DFT results

HSE06 gives the (11-20) face of trigonal Sn2CaTe3 (P-3m1) (11.1 Å film) a surface energy per unit area of 0.42 J/m2.
r2SCAN+rVV10 predicts that a neutral Ga interstitial in AuGa2Se4 (P-42m) (28-atom cell, from the pure elements) has an E_form of -1.88 eV.
optB88-vdW predicts that TiMoCu (P4/nmm) has a N(E) within ~0.4 eV of E_F of 0.601 states/eV per atom.
PBEsol gives trigonal AuMgP (P3m1) a N(E) within ~0.4 eV of E_F of 0.213 states/eV per atom.
HSE06 predicts that the (101) face of tetragonal VTi4Ge3 (I4/mcm) (4.4 Å film) has a N(E) within ~0.2 eV of E_F of 0.693 states/eV per atom.
HSE06+D3 predicts that monoclinic MoWSTe2Se (Pm) has an avg. distance from Te to its 3 NNs of 2.699 Å.
LDA gives AgBS2 (C2/c) a CBM effective mass of 0.71 m₀.
HSE06+D3(BJ) predicts that phosphorus at the tellurium position (P_Te) in hexagonal gallium(II) telluride (P63/mmc) (1 in 16) (remark: doubtful: it includes the strain energy of another functional's geometry) has a ΔE_sub of 1.06 eV.
PBEsol predicts that the (001) face of tetragonal NiBa2N2 (I4/mmm) (12.6 Å film) has a surface energy per unit area of 0.55 J/m2.
PBEsol gives the (101) surface of AuIn8 (I4/mmm) (8.2 Å film) a mean nearest-neighbour distance of 2.937 Å, a slab thickness between the outermost nuclei of 6.484 Å and a min. internuclear distance of 2.837 Å.
GAM predicts that a neutral Rh-on-Pt antisite (site 5 of 5) in WRhPt14 (P4/mmm) (32-atom cell) has a N(E) within ~0.4 eV of E_F of 1.298 states/eV per atom.
PET-MAD-S 1.6 (machine-learned potential) predicts that monoclinic SnZn2As3 (Cc) has an enthalpy of formation of -0.18 eV per atom.
PET-OMat-S+D3(BJ) (machine-learned potential) gives scandium at the titanium position (Sc_Ti) in cubic AlAuTi (F-43m) (1 in 8) a ΔE_sub of -0.57 eV.
PBEsol gives a neutral arsenic-on-antimony antisite defect (As_Sb) (site 4 of 4) in triclinic AlIn5As2Sb4 (P1) (36-atom cell) a theoretical occupied-unoccupied gap of 0.000 eV.
HSE06 predicts that the (11-20) face of trigonal MnTlSbI6 (P312) (3.8 Å film) has an electron affinity χ of 4.05 eV.
rev-vdW-DF2 gives monoclinic Al8P2As3Sb3 (Cm) a theoretical max. energy gap near E_F of 0.900 eV and a theoretical occupied-unoccupied gap of 0.900 eV.
r2SCAN+D3(BJ)-ATM predicts that the (100) face of tetragonal In2Au2Ca (I4/mmm) (8.6 Å film) has a surface energy per unit area of 0.87 J/m2.
vdW-DF-cx gives the (010) face of orthorhombic Al3CuRu2 (Cmmm) (12.5 Å film) a N(E) within ~0.2 eV of E_F of 0.359 states/eV per atom.
EAM (force field) gives tetragonal Cu2MoTi3 (P4/mmm) (remark: doubtful: it relaxed to a cell whose proportions differ from the given one's by over 8%) a volume per atom of 15.4 Å³ per atom.
PBEsol gives monoclinic iron(II) pyrophosphate (Fe2P2O7) (C2/m) a largest on-site spin moment of 3.602 μ_B.
r2SCAN+SOC gives the (10-10) face of hexagonal Zn3CuAu2Sc3 (P-62m) (12.2 Å film) a WF of 3.67 eV.
r2SCAN+SOC gives the (100) face of tetragonal Ta2TiHfGe2 (I4mm) (3.8 Å film) a theoretical band gap E_g of 0.00 eV.
CAM-B3LYP+SOC predicts that monoclinic HgCd2Te3 (Cm) has a theoretical max. energy gap near E_F of 3.138 eV and a theoretical occupied-unoccupied gap of 3.138 eV.
PBEsol predicts that the (10-10) face of trigonal RuCrMo2N4 (P-3m1) (12.2 Å film) (remark: doubtful) has a WF of 4.88 eV.
r²SCAN predicts that Co substituting for Ni (6-fold site) in LaNiIn (P31m) (1 in 9) has a lattice parameter a of 7.593 Å, a unit cell dimension c of 4.022 Å, an average distance from the dopant site to its 6 nearest neighbors of 2.712 Å and a per-atom volume change ΔV/V_0 of -0.153 %.
HSE06 predicts that a neutral missing niobium atom (v_Nb) (next to 1 Pd and 7 Ta) in orthorhombic PdNb6Ta5 (Immm) (24-atom cell, from the pure elements) (remark: doubtful: it includes the strain energy of another functional's geometry) has an E_form of 3.65 eV.
BEEF-vdW gives a neutral Ge vacancy (site 1 of 3) in Sr2Rh3PdGe4 (P-4m2) (30-atom cell) a N(E) within ~0.4 eV of E_F of 0.620 states/eV per atom.
HSE06 predicts that tetragonal InZnAu4Sr (I-4m2) has a N(E) within ~0.4 eV of E_F of 0.286 states/eV per atom.
optB88-vdW gives the (110) face of tetragonal IrFe5 (P4/mmm) (7.9 Å film) (remark: doubtful: it includes the strain energy of another functional's geometry) a surface energy per unit area of 2.81 J/m2.
HSE03 predicts that the (100) face of tetragonal VNa2KO4 (I-42m) (5.7 Å film) has a theoretical band gap E_g of 4.68 eV.
PBEsol gives lead at the zinc position (Pb_Zn) in kesterite-type copper zinc tin sulfide (1 in 4) a ΔE_sub of 1.78 eV.
PBEsol predicts that the (110) face of half-Heusler PbPtHf (F-43m) (9.1 Å film) has a surface energy per unit area of 1.64 J/m2.